DFT results

Q: What does GFN1-xTB (tight binding) give for CSi7 (I-42m)?
A: The bulk modulus is 108 GPa.